According to r²SCAN, La₄PdS₇ [C2/m] has a Pd–S nearest-neighbor distance of 2.35 Å and a La–S nearest-neighbor distance of 2.75 Å.